Calculated properties

Within r2SCAN with spin–orbit coupling + Boltzmann transport with a constant mean free path, InAu$_{2}$Zr$_{2}$ (P4/mbm) (r2SCAN lattice parameters and atomic positions) (remark: not checked against measurements) is found to have a transverse orbital magnetoresistance Δρ/ρ (averaged over three axes, with field times mean free path at 100 T nm) of 2.1 %, a transverse orbital magnetoresistance Δρ/ρ (averaged over three axes, with field times mean free path at 1000 T nm) of 55 %, a longitudinal orbital magnetoresistance Δρ/ρ (averaged over three axes, with field times mean free path at 100 T nm) of 0.38 % and a longitudinal orbital magnetoresistance Δρ/ρ (averaged over three axes, with field times mean free path at 1000 T nm) of 6.4 %.
the gas-phase dissociative electron attachment e⁻ + NiPr2 → NiPr + iPr⁻ (parent molecule: diisopropylaminyl radical) was studied in r2SCAN-D4//ωB97X-D3(BJ) (remark: not checked against measurements), where its thermochemical threshold energy at 0 K equals 3.26 eV.